The (321) surface of CsAg (space group Pm-3m, cubic) was studied in DFT-r2SCAN, where its VBM depth below vacuum equals 2.01 eV. Within DFT-r2SCAN, the (100) surface of ZrNbN3 (space group Pnma) is found to have a VBM depth below vacuum of 5.61 eV. The (11-20) surface of Cd5TeSe4 (space group R3m, rhombohedral) was studied in DFT-r2SCAN, where its VBM depth below vacuum equals 5.77 eV. Within DFT-r2SCAN, the (111) surface of BiInO4 (space group P2/c, monoclinic) is found to have a VBM depth below vacuum of 6.15 eV. Within DFT-r2SCAN, the (001) surface of CaS3O10 (space group P2_1/c, monoclinic) is found to have a VBM depth below vacuum of 8.87 eV. Within DFT-r2SCAN, the (10-2) surface of Cs2SeS (space group P2_1/c, monoclinic) is found to have a VBM depth below vacuum of 3.28 eV. The (311) surface of CdRh2O4 (space group Fd-3m, cubic) was studied in DFT-PBEsol, where its VBM depth below vacuum equals 4.88 eV. Within DFT-r2SCAN, the (112) surface of ZrMoO4 (space group I4_1/amd, tetragonal) is found to have a VBM depth below vacuum of 5.44 eV. The (102) surface of BaNpO4 (space group Pbcm, orthorhombic) was studied in DFT-r2SCAN, where its VBM depth below vacuum equals 5.04 eV. Within r2SCAN+rVV10, the (011) surface of Cd3(BO3)2 (space group P-1) is found to have a VBM depth below vacuum of 6.20 eV. Within r2SCAN+rVV10, the (11-20) surface of Cs4BaCl6 (space group R-3c, rhombohedral) is found to have a VBM depth below vacuum of 6.36 eV. The (110) surface of thortveitite-type Cd2As2O7 was studied in DFT-r2SCAN, where its VBM depth below vacuum equals 7.51 eV. The (10-1) surface of Cs2HgIBr3 (space group P2_1/m, monoclinic) was studied in DFT-r2SCAN, where its VBM depth below vacuum equals 5.91 eV. The (111) surface of GdInO3 (space group Ibca) was studied in DFT-r2SCAN, where its VBM depth below vacuum equals 5.81 eV. Within r2SCAN+U, the (0001) surface of ilmenite-type MnSnO3 (space group R-3) is found to have a VBM depth below vacuum of 5.01 eV. Within r2SCAN+rVV10, the (100) surface of Sb2TeS5 (space group P21/m) is found to have a VBM depth below vacuum of 5.73 eV.